DFT results

| Compound | Theory | Remark | Result |
|---|---|---|---|
| NbN₀.₆₅O₁.₅₂/4H-SiC heterojunction | dielectric-dependent PBE0 | a learned potential made the glass | calculated band gap of the dielectric 3.604 eV |
| Fd-3m TiW(100) [bcc (100)] on P4/nmm LaSF(001) | r²SCAN+rVV10 | this method failed a lab check: work of separation | work of separation 1.64 J/m² |
| 4H-structured SiC(112̄0) covered by CuAu(101) | r²SCAN+rVV10 with HSE06 band edges | - | electron Schottky barrier 1.81 eV |
| Fm-3m KI(110) on F-43m SiC(110) | r²SCAN+rVV10 with HSE06 band edges | - | VBO (KI − SiC) -1.00 eV; CBO (KI − SiC) 1.49 eV |
| hexagonal Nb₃Se₄(101̄0)/cubic Li₂Se(110) | r²SCAN+rVV10 | - | minimum interfacial distance 2.53 Å; interface dipole 0.02 eV |
| Ti₀.₆Ga₀.₄O₁.₃₁N₀.₃₃/4H-SiC heterojunction | dielectric-dependent PBE0 | a learned potential made the glass | calculated band gap of the dielectric 4.046 eV |
| Mo-terminated MoC(0001) covered by RuAl(110) | r²SCAN+rVV10 | - | work of separation 4.79 J/m²; metal–substrate work of adhesion Wa (not exceeding 2σ_metal) 4.79 J/m²; contact angle 40 degrees; film–substrate separation 2.31 Å |
| trigonal La₂O₂S(0001)/orthorhombic Si₂N₂O(110) heterointerface | r²SCAN+rVV10 with HSE06 band edges | - | VBO (La₂O₂S − Si₂N₂O) 0.15 eV; CBO (La₂O₂S − Si₂N₂O) -2.41 eV |
| monoclinic Ta₂O₅(100)/pyroxene-type BiGaO₃(010) | r²SCAN+rVV10 | - | work of separation 0.37 J/m²; minimum interfacial distance 2.80 Å; interface dipole 0.16 eV |
| Si(110)–Zr₂Si interface, with La segregation | r²SCAN with HSE06 band edges | this method failed its lab check | electron Schottky barrier 0.25 eV; hole Schottky barrier 0.87 eV |
| cubic LuPd(100) deposited on monoclinic AlGa₃N₄(010) [wurtzite (11-20)] | r²SCAN+rVV10 with HSE06 band edges | this method failed a lab check: a barrier's change between two metals on one substrate | electron Schottky barrier 0.96 eV; hole Schottky barrier 2.77 eV |
| Si₀.₅₉₃₇₅Ge₀.₃₁₂₅Sn₀.₀₉₃₇₅/Ge on Ge(110) | HSE06 with spin–orbit coupling | - | CBO (Ge − Si₀.₅₉₃₇₅Ge₀.₃₁₂₅Sn₀.₀₉₃₇₅) 0.165 eV; VBO (Si₀.₅₉₃₇₅Ge₀.₃₁₂₅Sn₀.₀₉₃₇₅ − Ge) -0.328 eV; calculated band gap Eg of Si₀.₅₉₃₇₅Ge₀.₃₁₂₅Sn₀.₀₉₃₇₅ 0.879 eV; calculated band gap Eg of Ge 0.716 eV |
| tetragonal CuGaSe₂(110)/tetragonal AlInP₂(100) [zincblende (110)] heterointerface | r²SCAN+rVV10 with HSE06 band edges | - | VBO (CuGaSe₂ − AlInP₂) 0.29 eV; CBO (CuGaSe₂ − AlInP₂) -0.54 eV |
| RuAl(110)/1L-MoSSe (Se side down) junction | r²SCAN+rVV10 with HSE06 band edges | this method failed a lab check: a barrier's change between two contacts, against spectra | electron Schottky barrier 0.916 eV; hole Schottky barrier 1.031 eV |
| P63/m Ti3Se4(11-20) on Cmc21 Cs2Se3(110) | r²SCAN+rVV10 with HSE06 band edges | this method failed a lab check: a barrier's change between two metals on one substrate | electron Schottky barrier 0.66 eV; hole Schottky barrier 0.97 eV |
| Hf₀.₇Nd₀.₃O₁.₈₅/4H-SiC heterojunction | r²SCAN with hybrid band edges | a learned potential made the glass; 4f levels left out | valence band discontinuity (barrier for holes) 2.21 eV |
| hexagonal Ti₂InN(0001)/tetragonal BaTe₃(100) | r²SCAN+rVV10 | - | minimum interfacial distance 2.60 Å; interface dipole -0.56 eV |
| Pm-3m CoAl(100) on I-4 ZnAl2Te4(100) | r²SCAN+rVV10 with HSE06 band edges | this method failed a lab check: a barrier's change between two metals on one substrate | electron Schottky barrier 1.81 eV; hole Schottky barrier 0.38 eV |
| 6H-SiC(0001)–VPt₂ interface | r2SCAN | - | interfacial energy 1.12 J/m² |
| I-42d MgGeP2(110) on I-42d AgGaS2(110), fit 2 | r²SCAN+rVV10 with HSE06 band edges | this method missed its lab check | VBO (MgGeP₂ − AgGaS₂) 0.55 eV; CBO (MgGeP₂ − AgGaS₂) 0.37 eV |
| trigonal NiTe₂(0001) deposited on cubic Si(111) | r²SCAN+rVV10 with HSE06 band edges | this method failed a lab check: a barrier's change between two metals on one substrate | electron Schottky barrier 0.14 eV; hole Schottky barrier 0.97 eV |
| cubic Ir(111)/t-ZrO₂(101) | r²SCAN+rVV10 | - | minimum interfacial distance 2.07 Å; interface dipole 0.56 eV |
| Al₂O₃ covered by crystalline TiC, interfacial oxygen 2 nm⁻² | r²SCAN with HSE06 band edges | a learned potential made the glass; doubtful | hole Schottky barrier 4.592 eV |
| P42/nmc ZrO2(100) on Ima2 Ca2Al2O5(010) | r²SCAN+rVV10 | - | work of separation 1.98 J/m²; minimum interfacial distance 1.79 Å; interface dipole -0.53 eV |